DFT results

Formula & Symmetry & Case & Functional & Remark & Result \\
\hline
rhombohedral S$_{2}$Sc$_{3}$ & R$\bar{3}$c & (0001) surface plane, 5.8 Å slab & r2SCAN meta-GGA & - & WF 4.27 eV \\
ReSSe & I-4m2 & N substituting for S, 1 in 8 & DFT-LDA & doubtful & total spin moment m$_{s}$ of the cell 0.000 μB; maximum local spin moment 0.000 μB \\
spinel Cu$_{2}$GeO$_{4}$ & - & In$_{Cu}$ center, 1/8 substitution & BEEF-vdW & doubtful: the moment doesn't fit the electron count, so bands are partly filled on this k-mesh & total spin moment m$_{s}$ of the cell 0.647 μB; maximum local spin moment 0.586 μB \\
orthorhombic Ag$_{3}$Cd$_{2}$Mg$_{4}$Y$_{3}$ & Imm2 & - & r2SCAN meta-GGA & - & v$_{t}$ (polycrystal) 2.184 km/s; Debye temperature Θ$_{D}$ from the average sound velocity 260.4 K \\
monoclinic Ag$_{2}$In$_{2}$OS$_{3}$ & Pm & - & SevenNet-l3i5 (machine-learned potential) & - & cell volume per atom 20.9 Å³ per atom \\
Pb4SnSe2Te3 & C2/m & Bi substituting for Te (site 2 of 2), 1 in 9 & r2SCAN meta-GGA & doubtful: the cells may differ in a second way, such as a distortion that only some of them made, so their differences needn't come from the stated change & substitutional energy 1.62 eV \\
tetragonal MoO$_{6}$Rh$_{2}$ & P4$_{2}$/mnm & (001) surface plane, 4.5 Å slab & r2SCAN meta-GGA & - & γ$_{surf}$ 2.11 J/m² \\
tetragonal Co$_{3}$Fe$_{5}$Pd$_{2}$ & P4/mmm & (101) surface plane, 10.8 Å slab & r2SCAN meta-GGA & - & γ$_{surf}$ 2.38 J/m² \\
Ca2Ga3Al & Cm & (010) surface, 9.0 Å film & OFR2 & - & D(E) averaged from about 0.2 eV below to about 0.2 eV above E$_{F}$ 0.525 states/eV per atom \\
trigonal CaF$_{6}$InLi & P3 & - & HSE06 hybrid DFT & - & cell volume per atom 11.1 Å³ per atom \\
Ni3AuSn2Bi & P1 & - & HISS & - & cell volume per atom 17.6 Å³ per atom \\
orthorhombic YZnZr & Cmcm & Hf$_{Zr}$ center, 1/12 substitution & r2SCAN meta-GGA & - & substitutional energy 0.10 eV \\